Computed values

At the DFT (r2SCAN) level, Sc2GaN3 (I4/mmm) shows a lowest optical phonon at the zone centre (negative if imaginary) of 50.57 cm⁻¹. According to DFT (PBE), B2 NiAl (-2% strain applied along the [111] axis) has a lowest optical phonon at the zone centre (negative if imaginary) of 285.8 cm⁻¹. At the PET-OMat-S (machine-learned potential) level, trigonal Zr10Ge7 (P-31m) shows a lowest optical phonon at the zone centre (negative if imaginary) of 85.33 cm⁻¹. According to rev-vdW-DF2, trigonal HfSSe (P3m1) (-0.75% strain applied along the [1-100] axis) has a lowest optical phonon at the zone centre (negative if imaginary) of 98.34 cm⁻¹. According to PET-OMat-S (machine-learned potential), monoclinic Zr3VB4 (Pm) has a lowest optical phonon at the zone centre (negative if imaginary) of 170.0 cm⁻¹. According to DFT (PBEsol), Mg2CdZnS4 (P4mm) has a lowest optical phonon at the zone centre (negative if imaginary) of -48.39 cm⁻¹. According to DFT (PBEsol), rock-salt WC (biaxially strained by -1.5% in the (110) plane, cell otherwise fixed) has a lowest optical phonon at the zone centre (negative if imaginary) of 449.5 cm⁻¹. According to SevenNet-0 (machine-learned potential), trigonal HfZrSnO6 (P3m1) has a lowest optical phonon at the zone centre (negative if imaginary) of 85.81 cm⁻¹. According to SevenNet-l3i5 (machine-learned potential), cubic CdSrCrBiSe6 (F-43m) has a lowest optical phonon at the zone centre (negative if imaginary) of -91.93 cm⁻¹. According to DFT (PBE), ZrO2 (P42/nmc) (-1.5% biaxial strain in the (100) plane) has a lowest optical phonon at the zone centre (negative if imaginary) of 40.84 cm⁻¹, a mean electronic relative permittivity of 5.523 and a long-wavelength refractive index (mean over directions) of 2.350. In the lab, ZrO2 (tetragonal, P42/nmc) shows a refractive index of 2.05 (film, visible region, approximate). In the lab, unstrained ZrO2 (tetragonal, P42/nmc) shows an electronic permittivity of 4.9 (orientation average). According to rev-vdW-DF2, C (R-3m) (-1% biaxial strain in the (0001) plane) has a lowest optical phonon at the zone centre (negative if imaginary) of 16.84 cm⁻¹. According to SevenNet-0 (machine-learned potential), rhombohedral SnGeSi6 (R3m) (under biaxial strain of +3.6% in the (0001) plane) has a lowest optical phonon at the zone centre (negative if imaginary) of 102.0 cm⁻¹. At the rigid-ion Morse (force field) level, orthorhombic BaSr2Ti3O9 (Cmmm) shows a lowest optical phonon at the zone centre (negative if imaginary) of 94.31 cm⁻¹. According to SevenNet-l3i5 (machine-learned potential), RuCo2PtSi8 (P4/mmm) (remark: doubtful: it relaxed to a cell whose proportions differ from the given one's by over 8%) has a lowest optical phonon at the zone centre (negative if imaginary) of 50.48 cm⁻¹. According to PET-OMAD-S (machine-learned potential), InAl7P5As3 (Cm) has a lowest optical phonon at the zone centre (negative if imaginary) of 52.36 cm⁻¹. At the MACE-MPA-0+D3(BJ) (machine-learned potential) level, orthorhombic AlOCl (Pmmn) (-2% strain applied along the [100] axis) shows a lowest optical phonon at the zone centre (negative if imaginary) of 113.6 cm⁻¹. At the Stillinger-Weber (force field) level, hexagonal ZnTe (P63mc) shows a lowest optical phonon at the zone centre (negative if imaginary) of 39.85 cm⁻¹. At the PET-MAD-S 1.6+D3(BJ) (machine-learned potential) level, trigonal Al2SeS (P3m1) (under biaxial strain of +1.6% in the (0001) plane) shows a lowest optical phonon at the zone centre (negative if imaginary) of 26.03 cm⁻¹. At the DFT (r2SCAN) level, orthorhombic Ca2TiSnO6 (Pmm2) shows a lowest optical phonon at the zone centre (negative if imaginary) of 67.83 cm⁻¹. At the MACE-MPA-0+D3(BJ) (machine-learned potential) level, trigonal Ga2PAs (P3m1) (under biaxial strain of +1.6% in the (0001) plane) shows a lowest optical phonon at the zone centre (negative if imaginary) of 79.73 cm⁻¹. According to MACE-MPA-0+D3(BJ) (machine-learned potential), orthorhombic BaPbHf2O6 (Amm2) has a lowest optical phonon at the zone centre (negative if imaginary) of -26.88 cm⁻¹. According to GFN1-xTB (tight binding), tetragonal B3P2As (I-4m2) has a lowest optical phonon at the zone centre (negative if imaginary) of 191.1 cm⁻¹. According to DFT (PBE), orthorhombic TiMo (Cmmm) has a lowest optical phonon at the zone centre (negative if imaginary) of 164.4 cm⁻¹. At the DFT (LDA) level, 2H-SnS2 shows a lowest optical phonon at the zone centre (negative if imaginary) of 204.7 cm⁻¹.